Computed values

## InGaZnO4 (indium gallium zinc oxide) in P2/m, Ta atom occupying a Ga lattice site (Ta_Ga), Ga and Zn ordered in rows, charge +2, atom: O with 1 Ta at 1.85 Å and 2 Zn at 2.03 Å, 1.9 Å from the defect
DFT (r2SCAN) results
O Bader charge q (ground state): -1.21 e
change in O Bader charge relative to the perfect crystal: 0.09 e

## pair of neutral He and Sr atoms in vacuum, lowest electronic state found, relative to the separated-atom limit
scalar-relativistic CCSD(T) results
remark: not checked against measurements
interaction energy ΔE_int at 1.3 Å: 9.074 eV
interaction energy ΔE_int at 1.4 Å: 6.414 eV
interaction energy ΔE_int at 1.5 Å: 4.541 eV
interaction energy ΔE_int at 1.6 Å: 3.237 eV
interaction energy ΔE_int at 1.8 Å: 1.718 eV
interaction energy ΔE_int at 2 Å: 1.002 eV

## polar Pca2₁ ZrO2 containing Y on 6.25% of cation sites together with compensating O-site vacancies on 1.56% of O sites, (001) layer under equibiaxial strain of +3%, one Zr30Y2O63 special quasi-random cell, domain-wall-free switching through Pbcm with oxygen displaced across the cation layers
r2SCAN+rVV10 results
remark: not checked against measurements
ferroelectric switching energy barrier: 145.7 meV per formula unit
energy offset of the reversed-polarization state from the starting state, without dopant migration: 3.6 meV per formula unit
ferroelectric polarization Ps along c, half of the total reversal 2P_s: 72.3 μC/cm2

## amorphous In-Ga oxide (In:Ga = 3:1), In atom (bonded to 5 O and 1 H; to 6 O without the defect; 1.97 Å from the defect) at an O vacancy holding one H (charge -1; as H on metal; the missing O was bonded to 2 In and 2 Ga; nearest metals Ga at 2.0 Å, In at 2.2 Å, In at 2.4 Å, Ga at 2.5 Å and Ga at 3.3 Å)
DFT (r2SCAN) results
remark: not checked against measurements; a learned potential made the glass; it may ionize in a larger cell; metals trap two of the electrons, and in HSE06 such forms are almost never as stable as charge +1; includes a lasting rearrangement of the glass; without the cell's charged background, about 0.2 eV higher per unit of positive charge; with the core hole its sign may differ
initial-state In 1s core-level shift (CLS) from the mean In binding energy in the defect-free film: 0.16 eV
initial-state chemical shift of the In 1s XPS binding energy from the same atom's defect-free value: 0.30 eV

## a-Al2O3 (7.2 OH/nm²), reaction O-H* + Hf(NO3)4 → O-Hf(NO3)3* + HNO3, lateral cell area 1.11 nm², under 10 Pa of gas
transition-state theory on rev-vdW-DF2//r2SCAN+rVV10 results
remark: this method missed its lab check on sticking probabilities; includes a surface proton's move; one patch of a glass that a learned potential made; other bonds change too; the slab has a lower form
Arrhenius parameter Ea for the rate constant from the adsorbed state at 250 °C: 0.97 eV
lg(k/s⁻¹) for the reaction starting from the adsorbed state, 250 °C: 3.6

## amorphous SiOₓ with x = 1.75 (modelled as Si40O70), reaction Si-O + NH3 → Si-NH2 + H-O of one molecule with one Si-O bond, at one 1.61 Å bond picked as typical, with the attacked Si bonded to 4 O, and the leaving O to 2 Si at an angle of 142° to the bond
r2SCAN+rVV10 results
remark: not checked against measurements; the glass is a bond-switching model; other bonds change too
initial-state energy (molecule next to the bond) referenced to the free gas and the bare glass: -0.53 eV

## rutile GeO2 in P42/mnm, N on O's site, neutral, 1 unpaired electron, 1e20 defects/cm³
PBEsol (partly with r2SCAN force constants) + T-matrix and Boltzmann transport results
remark: the same calculation in r2SCAN missed its lab check; leaves out scattering by the defect's spin or reorientation
average phonon-defect scattering rate at 1.5 THz: 0.055 ns⁻¹
average phonon-defect scattering rate at 2 THz: 0.18 ns⁻¹
average phonon-defect scattering rate at 3 THz: 1.1 ns⁻¹
average phonon-defect scattering rate at 4 THz: 6.5 ns⁻¹
average phonon-defect scattering rate at 6 THz: 12 ns⁻¹
average phonon-defect scattering rate at 8 THz: 9.0 ns⁻¹

## AlAs (aluminium arsenide), H interstitial (H_i)
DD-RSH-CAM results
nearest-neighbor H-As distance (charge state +1): 1.51 angstrom

## the reaction CH4* → CH3* + H* on Si-terminated C49-TiSi2(021) (axes a < c < b)
rev-vdW-DF2 results
remark: not checked against measurements
reaction energy E_rxn, non-interacting separate adsorbates: -0.53 eV

## amorphous form of Ga2O3, O atom (bonded to 3 Ga; 2.59 Å from the defect) at interstitial H (charge -1; as H on metal; nearest metals Ga at 1.5 Å, Ga at 1.9 Å, Ga at 2.9 Å, Ga at 3.2 Å and Ga at 3.3 Å)
DFT (r2SCAN) results
remark: not checked against measurements; a learned potential made the glass; usually not the lowest form at this charge; without the cell's charged background, about 0.2 eV higher per unit of positive charge; with the core hole its sign may differ
initial-state O 1s core-level shift (CLS) from the mean O binding energy in the defect-free film: -0.23 eV
initial-state chemical shift of the O 1s XPS binding energy from the same atom's defect-free value: -0.34 eV

## Cu(100), with half a layer of Cl in fourfold hollows (c(2×2)), reaction Cl* + H2 → H* + HCl, 1.01 nm² surface unit cell
RPBE//r2SCAN+rVV10 results
remark: not checked against measurements
energy of the adsorbed products relative to the separated reactants: 0.54 eV
reaction energy between isolated reactants and isolated products: 0.42 eV
gaseous product desorption energy: -0.13 eV

## wurtzite AlN with 16.7% La on the cation sublattice, (0001) film, in-plane biaxial strain +1%, a single quasi-random Al40La8N48 configuration, best (lowest) unconstrained path found for reversing P in 48 f.u.
DFT-PBEsol results
remark: not checked against measurements
ferroelectric switching energy barrier: 45.7 meV per formula unit

## a-HfO2 (6.7 OH/nm²), reaction O-H* + BCl3 → O-BCl2* + HCl, lateral cell area 1.19 nm², under 10 Pa of gas
transition-state theory on optB88-vdW//r2SCAN+rVV10 results
remark: r2SCAN+rVV10 missed its lab check on sticking probabilities; one patch of a glass that a learned potential made; the products lie above the transition state; the saddle covers only an earlier part of the step; with estimated vibrations
log10 γ (γ = reaction probability per collision) at 250 °C: 0.0

## F on O's site in amorphous In-Zn oxide (In:Zn = 1:2), at an O site originally bonded to Zn at 1.92 Å, Zn at 1.99 Å, Zn at 2.08 Å, In at 2.10 Å
hybrid DFT (HSE06) results
remark: a learned potential made the glass; not checked against measurements; one site in one model; a lower form of another sort isn't counted
trap depth Ec − Et (+/−): -0.94 eV

## GaN (gallium mononitride), B-Zn pair (B_Ga–Zn_Ga), charge -1, C1 symmetry, local vibrational mode: the highest of 8
PBEsol at r2SCAN's lattice results
harmonic vibrational frequency: 787 cm⁻¹

## the transition state of the gas-phase silylation SiCl(CH3)3 + SiH4 → CH3SiCl(CH3)SiH3 + CH4, singlet path
ωB97X-D3(BJ) results
H-C distance (forming bond): 1.54 angstrom
Mayer bond order (MBO) of the H–C bond being formed: 0.27